DFT results

Task: estimate the DFT-PBE result for the (001) face of Fe2O5Ti (Cmcm, no. 63) (film thickness 5.1 Å) (remark: not the ground state).
Answer: magnetization M 0.88 μ_B/atom

Task: estimate the DFT-PBEsol result for the (100) face of rutile O2V (film thickness 11.3 Å).
Answer: magnetization M 0.33 μ_B/atom

Task: estimate the WC result for Cu3Au-type MnPt3.
Answer: magnetization M 1.06 μ_B/atom
Experiment gives it a saturation moment per atom of 1.03 μB (Cu3Au type, 77 K).

Task: estimate the DFT-PBE result for a two-dimensional (2D) nanosheet of FeMnP2Te6.
Answer: magnetization M 0.28 μ_B/atom

Task: estimate the DFT (LDA) result for the (010) surface of CoNiB (Ima2) (9.9 Å film).
Answer: magnetization M 0.15 μ_B/atom

Task: estimate the DFT-r2SCAN result for the (0001) surface of CoNi2 (P-3m1) (12.0 Å film).
Answer: magnetization M 1.11 μ_B/atom

Q: What does DFT-PBE give for the (110) surface of Fe2CoAu (Pmmm) (4.3 Å film)?
A: The magnetization M is 1.91 μ_B/atom.

Task: estimate the DFT-PBE result for As2BaCr2 (I4/mmm, no. 139) (remark: not the ground state).
Answer: magnetization M 0.95 μ_B/atom

Q: What does DFT-PBE give for a (110) film of Fe (about 10 Å thick, with Co for the outermost Fe)?
A: The magnetization M is 2.24 μ_B/atom.

Task: estimate the DFT-PBEsol result for the (001) face of CCrN2Nb2 (Immm, no. 71) (film thickness 13.8 Å).
Answer: magnetization M 0.38 μ_B/atom

Task: estimate the DFT (LDA) result for a sheet of CdCl2-type CoCl2 (R-3m) (2 layers).
Answer: magnetization M 1.00 μ_B/atom

Task: estimate the DFT (LDA) result for C6Cr3NbTa2 (Pmmm, no. 47).
Answer: magnetization M 0.44 μ_B/atom